According to r²SCAN, MgZr₆Sb₂ (space group No. 189) has a states at the Fermi level of 0.63 per eV per atom.
According to r²SCAN, CaRhZnGa₂ (space group No. 119) has a colour CIELAB (L*) of 80, a colour CIELAB (a*) of -1, a colour CIELAB (b*) of 14 and a colour CIELAB (C*) of 14.
At the r²SCAN level, Zr2CoZn (space group Amm2) shows a formation energy of -0.22 eV/atom.
According to r²SCAN, Cr3NbS8 (space group R-3m) has a mean Bader charge (Cr) of 1.39 e, a mean Bader charge (Nb) of 2.04 e and a mean Bader charge (S) of -0.78 e.
According to r²SCAN, La₃Au₇Ga₄ (space group No. 12) has a formation energy of -0.71 eV/atom.
At the r2SCAN+rVV10 level, C₃₄H₂₈Cl₄Cu₂N₂O₈ (space group No. 2) shows a volume of 10.7 Å³/atom.
At the r2SCAN shifted to the HSE06 gap level, RbLiU₂S₅ (space group No. 140) shows a calculated onset above band gap of 0.10 eV, an onset of direct absorption at 10 per μm of 2.05 eV, a direct absorption at 589 nm of 8.1 per μm and an efficiency of an ideal solar cell 0.5 μm thick by direct absorption of 22.0 %.
According to r2SCAN+U+rVV10, Cs₂Mn₃Br₈ (space group No. 12) has an electron density of states mass of 0.44 m_e, an effective density of conduction states at 300 K of 7.3e+18 per cm³, a distance to the next conduction band of its spin of 0.31 eV, a hole mass of 18 m_e, a hole density of states mass of 8.7 m_e and an effective density of valence states at 300 K of 6.5e+20 per cm³.